Computed values

DFT-PBEsol run on Pd8In2Bi (Cmmm), substitutional Cd on the In site, 1 in 6 finished: energy of substitution = 0.85 eV
r2SCAN+D3(BJ)-ATM run on In4NAs3 (P-4m2), substitutional C on the N site, 1 in 4 finished: energy of substitution = 2.21 eV
HSE06+D3(BJ) run on Sn3PtS5Te3 (Cm), substitutional Al on the Sn site (site 1 of 3), 1 in 6 finished: DOS near EF (about ±0.4 eV) = 0.088 states/eV per atom
MACE-MPA-0 (machine-learned potential) run on Cu8In6Sn6BiSb3 (Pm) finished: atomic volume = 23.3 Å³ per atom
DFT-PBEsol run on La2Cu3ZnAl4 (P-4m2), neutral antisite Al on the La sublattice, 30-atom cell finished: DOS near EF (about ±0.4 eV) = 0.500 states/eV per atom
DFT-PBEsol run on ScTaCo2Bi2 (Pmn21), (100) facet, 8.6 Å film finished: surface energy σ = 1.63 J m-2
hybrid DFT (HSE06) run on CaAl2O4 (P21/m), Re substituting for Al (site 1 of 2), 1 in 8 (remark: doubtful: it includes the strain energy of another functional's geometry) finished: energy of substitution = 6.98 eV
DFT-PBEsol run on HfNi6Sb (P4/mmm) finished: DOS near EF (about ±0.4 eV) = 0.534 states/eV per atom